Calculations on fluorite-type PtGa2 (Fm-3m) with PW91 (remark: doubtful) yield a density of states within about 0.4 eV of the Fermi level of 0.445 states/eV per atom.
Calculations on In2GaTe2Se(11-20) (P3m1, no. 156) (film thickness 6.3 Å) with PET-OMAD-S (machine-learned potential) yield a surface energy of 0.36 J/m2.
Calculations on ordered In0.5Ga0.5Te0.5Se0.5 (Ima2, no. 46) with RPBE yield a computed band gap of 0.00 eV.
With MACE-MPA-0 (machine-learned potential), we obtain for FeCoSi4 (R-3m, no. 166) a shear modulus (Hill average) of 40.89 GPa, a Young's modulus (Hill average) of 113.2 GPa, an elastic constant C11 of 242.4 GPa, an elastic constant C12 of 129.9 GPa, an elastic constant C13 of 113.2 GPa and an elastic constant C33 of 268.7 GPa.
With PBE, we obtain for a sheet of BAs an ionization energy of 4.91 eV.
Calculations on GeSb2Se2Te2(10-11) (R-3m, no. 166) (film thickness 3.5 Å) with r2SCAN yield a mean distance to the nearest neighbour of 2.764 Å, a distance between the film's outermost nuclei of 3.592 Å and a shortest distance between two atoms of 2.699 Å.
Calculations on a neutral In vacancy in AgZn2InSe4 (P1) (32-atom cell, from the pure elements) with r2SCAN (remark: doubtful: it includes the strain energy of another functional's geometry) yield a defect formation energy of 3.72 eV.
Calculations on a neutral Si-on-Ti antisite (Si_Ti) (next to 8 Si and 4 V) in Ti2TaVSi4 (Pmm2, no. 25) (32-atom simulation cell) with r2SCAN yield a density of states within about 0.4 eV of the Fermi level of 0.521 states/eV per atom.